DFT results

With rev-vdW-DF2, we obtain for Ga2B2N3Sb [R3m] a formation energy from the elements of -0.35 eV atom⁻¹.

Calculations on C10H2F4O2Te [P-1] with HSE06+D3 yield a calculated Eg (direct) of 3.706 eV.